Calculated properties

| Formula | Symmetry | Functional | Remark | Energy of mixing from AgCu3O2 and KCu3O2 in the R-3m structure [meV/atom] |
|---|---|---|---|---|
| KAgCu6O4 | R-3m | PBE | doubtful: the cell and its end members may not have kept one structure | 22.44 |